Q: What does HSE06 give for cubic Sc3Sb (space group Pm-3n, no. 223)?
A: The formation energy is -0.55 eV per atom.

Q: What does r2SCAN give for cubic PtTiSi (space group F-43m, no. 216)?
A: The volume is 16.9 Å³ per atom.

Q: What does vdW-DF-cx give for rhombohedral CuGeAsSe (space group R3m, no. 160)?
A: The density of states within about 0.2 eV of the Fermi level is 0.169 states/eV per atom and the mean Fermi velocity is 4.088 10⁵ m/s.

Q: What does LDA give for Cs3F2Br (space group P-3m1) (on the lattice of Cs3F2Cl)?
A: The computed band gap is 3.95 eV.

Q: What does SevenNet-l3i5 (machine-learned potential) give for tetragonal NiRhFe (space group I4mm, no. 107) (remark: doubtful: it relaxed to a cell whose proportions differ from the given one's by over 8%)?
A: The lowest optical phonon at the zone centre (negative if imaginary) is 126.4 cm⁻¹.

Q: What does SCAN give for TaCu3Zn2 (space group P4/mmm)?
A: The density of states within about 0.4 eV of the Fermi level is 0.401 states/eV per atom.

Task: estimate the rMS-RPBEl result for hexagonal InCu (space group P63/mmc, no. 194) (uniaxial strain ∥ [1-100]: +3%).
Answer: volume 18.8 Å³ per atom

Task: estimate the PET-MAD-S 1.6 (machine-learned potential) result for orthorhombic Sn2AgTe3 (space group Immm, no. 71) (uniaxial strain ∥ [010]: +1%) (remark: without LO-TO splitting).
Answer: highest zone-center phonon 112 cm⁻¹

Q: What does HSE06 give for YLuZr (space group P3m1)?
A: The density of states within about 0.2 eV of the Fermi level is 1.146 states/eV per atom and the mean Fermi velocity is 2.537 10⁵ m/s.

Task: estimate the HSE06 result for orthorhombic Al4AuPt5Ca2 (space group Cmmm, no. 65).
Answer: lowest optical phonon at the zone centre (negative if imaginary) 27.89 cm⁻¹

Task: estimate the PET-OMat-S (machine-learned potential) result for Cd3ZnS2Se2 (space group R3m).
Answer: formation energy -0.65 eV per atom

Task: estimate the r2SCAN result for tetragonal PdZr2Sb3 (space group P-4m2, no. 115).
Answer: volume 22.5 Å³ per atom

Q: What does HSE06 give for BaZn2O3 (space group Immm)?
A: The computed band gap is 3.10 eV.

Task: estimate the WC+SOC result for trigonal AlB3P2As2 (space group P3m1, no. 156) (biaxially strained by +2% in the (0001) plane).
Answer: computed band gap 0.00 eV

Task: estimate the LDA result for tetragonal Cu2RhMg3 (space group P4/mmm, no. 123) (remark: without LO-TO splitting).
Answer: highest zone-center phonon 327 cm⁻¹

Task: estimate the r2SCAN result for rhombohedral ordered In0.4Sc0.6N (space group R3m, no. 160) (at the lattice parameters of Ga2Sc3N5).
Answer: lowest optical phonon at the zone centre (negative if imaginary) 41.37 cm⁻¹, mean electronic relative permittivity 6.149, long-wavelength refractive index (mean over directions) 2.480 and birefringence (extraordinary less ordinary index) 0.041

Task: estimate the HISS result for GaAl2InPAs3 (space group Pm).
Answer: volume 23.1 Å³ per atom

Task: estimate the PBEsol result for rhombohedral KNCO (space group R3m, no. 160).
Answer: volume 19.7 Å³ per atom

Task: estimate the HSE06 result for tetragonal ordered CuIn0.5Ga0.5S2 (space group I-4, no. 82) (+1.8% shear, axes [001] and [110]).
Answer: computed smallest direct gap 1.692 eV, energy relative to the unstrained cell 0.910 meV/atom and shear stress 0.800 GPa

Q: What does MACE-MPA-0+D3(BJ) (machine-learned potential) give for rhombohedral ordered ZnS0.4Se0.2Te0.4 (space group R3m, no. 160) (uniaxial strain ∥ [1-100]: +1.5%)?
A: The energy relative to the unstrained cell is 0.959 meV/atom and the uniaxial stress, positive in tension is 0.876 GPa.

Q: What does r²SCAN+D3(BJ) give for LiNbO3-type MgTiO3 (space group R3c)?
A: The electron effective mass is 1.89 electron masses.

Task: estimate the N12 result for AuAgCl6 (space group R-3) (-0.5% biaxial strain in the (0001) plane).
Answer: computed band gap 0.51 eV

Task: estimate the HSE06 result for monoclinic RbCsO2Cl (space group Cm, no. 8).
Answer: density of states within about 0.2 eV of the Fermi level 0.958 states/eV per atom, shear modulus (Hill average) 6.43 GPa, Young's modulus (Hill average) 16.90 GPa, Poisson's ratio (Hill average) 0.314, longitudinal speed of sound in a polycrystal 2.737 km/s and transverse speed of sound in a polycrystal 1.425 km/s

Q: What does r2SCAN give for Sr3PbSe4 (space group P4/mmm) (-1% biaxial strain in the (001) plane)?
A: The volume is 30.0 Å³ per atom.

Q: What does PBEsol give for tetragonal SnCdLi2S4 (space group I-42m, no. 121) ((001)-plane biaxial strain: +3%, cell clamped out of plane)?
A: The energy relative to the unstrained cell is 11.63 meV/atom and the mean in-plane stress, positive in tension is 2.632 GPa.

Q: What does N12 give for double perovskite LuNaCs2Br6 (remark: doubtful)?
A: The hole mass (harmonic mean over directions) is 1.480 m_e.

Q: What does CAM-B3LYP give for SnPbS2 (space group Pm)?
A: The computed band gap is 3.28 eV.
As measured, SnPbS2 (Pnma) has an optical gap of 1.05 eV.

Task: estimate the r2SCAN result for orthorhombic Zn2Pt2Rh2NbTi (space group C222, no. 21).
Answer: volume 14.6 Å³ per atom

Q: What does HSE06 give for trigonal B3PAsSb (space group P3m1, no. 156) (under an applied pressure of 8 GPa)?
A: The computed smallest direct gap is 2.560 eV.

Task: estimate the rVV10+SOC result for trigonal VHfSe3Te (space group P3m1, no. 156).
Answer: computed band gap 0.00 eV

Task: estimate the TM result for orthorhombic Cu3SrO4 (space group Cmmm, no. 65) (-1.5% uniaxial deformation along [010], cell otherwise fixed).
Answer: density of states within about 0.2 eV of the Fermi level 0.387 states/eV per atom and largest spin moment on one atom 0.000 μB

Task: estimate the PBEsol result for monoclinic AlCdLiS3 (space group Cm, no. 8).
Answer: electron effective mass 0.27 electron masses